| Compound | Symmetry | System | Theory | Remark | Result |
|---|---|---|---|---|---|
| Ta4Pt | I4/m | (100) surface, 10.6 Å film | r2SCAN | - | density of states N(E) averaged over approximately EF ± 0.2 eV 0.737 states/eV per atom |
| RhCu2 (0001) surface | #164 | 6.3 Å film | r2SCAN | - | density of states N(E) averaged over approximately EF ± 0.2 eV 1.110 states/eV per atom |
| YIrGa (001) surface | #62 | 3.8 Å film | HSE03 | doubtful | density of states N(E) averaged over approximately EF ± 0.2 eV 0.430 states/eV per atom |
| NbRu5Al4 | #123 | - | r2SCAN+SOC | - | density of states N(E) averaged over approximately EF ± 0.2 eV 0.569 states/eV per atom |
| NiCu3 (100) surface | #139 | 7.1 Å film | WC | doubtful | density of states N(E) averaged over approximately EF ± 0.2 eV 0.475 states/eV per atom |
| MoCr4 (100) surface | #87 | 9.7 Å film | LDA | - | density of states N(E) averaged over approximately EF ± 0.2 eV 1.019 states/eV per atom |
| ScZrIn (10-10) surface | #194 | 13.0 Å film | PBEsol | doubtful: the cells may differ in a second way, such as a distortion that only some of them made, so their differences needn't come from the stated change | density of states N(E) averaged over approximately EF ± 0.2 eV 1.332 states/eV per atom |
| NiFe | - | (110) film, about 10 Å thick ({110} on the underlying cubic axes), with Co for the outermost Fe | vdW-DF-cx | - | density of states N(E) averaged over approximately EF ± 0.2 eV 1.134 states/eV per atom; spin polarisation of the electronic states near the Fermi level -70.46 %; highest spin magnetic moment among all atomic sites 2.614 Bohr magnetons |
| LaIr2In2 | #139 | - | PBEsol | - | density of states N(E) averaged over approximately EF ± 0.2 eV 0.750 states/eV per atom; elastic modulus C11 153.3 GPa; elastic modulus C12 86.77 GPa; elastic modulus C13 118.8 GPa; elastic modulus C33 185.1 GPa; elastic modulus C44 -3.19 GPa |
| PdAuAg | C2 | (100) surface, 4.6 Å film | r2SCAN | - | density of states N(E) averaged over approximately EF ± 0.2 eV 0.396 states/eV per atom |
| InGaNSb | #31 | - | LDA | - | density of states N(E) averaged over approximately EF ± 0.2 eV 0.174 states/eV per atom |
| YAu4Sn (101) surface | #123 | 13.5 Å film | LDA | - | density of states N(E) averaged over approximately EF ± 0.2 eV 0.376 states/eV per atom |
| MgNiP (100) surface | #129 | 9.4 Å film | r2SCAN | - | density of states N(E) averaged over approximately EF ± 0.2 eV 0.588 states/eV per atom |
| TaW2S6 | #8 | 2D slab, 1 layer | HSE06+D3(BJ) | - | density of states N(E) averaged over approximately EF ± 0.2 eV 0.217 states/eV per atom |
| Ca3Pd2Ag (110) surface | #123 | 7.5 Å film | HSE06 | doubtful | density of states N(E) averaged over approximately EF ± 0.2 eV 0.309 states/eV per atom |
| YAgAl4Ge2 (11-20) surface | #166 | 6.3 Å film | PBEsol | - | density of states N(E) averaged over approximately EF ± 0.2 eV 0.325 states/eV per atom |